{"compound": "tetragonal P42/nmc Hf0.5Zr0.5O2 with Y substituting 6.25% of the cation sites and charge-compensating vacancies on 1.56% of the O sites", "system": "ε_xx = ε_yy = +2% referred to the polar phase's (001) plane, this phase's own lowest-energy orientation, one SQS realization, Hf15Zr15Y2O63", "method": "DFT (r2SCAN)", "remark": "the same calculation in r2SCAN+rVV10 missed its lab check; the tetragonal cell is distorted, and is tetragonal only on average", "relative energy (polar Pca2_1 film = 0) [meV per formula unit]": -31.3}
{"compound": "monoclinic (P21/c) Hf0.5Zr0.5O2", "system": "clamped to the polar phase's (001) plane at -2% biaxial strain, in its own lowest orientation, one quasi-random Hf16Zr16O64 cell", "method": "r2SCAN+rVV10", "remark": "not checked against measurements", "relative energy (polar Pca2_1 film = 0) [meV per formula unit]": -31.1}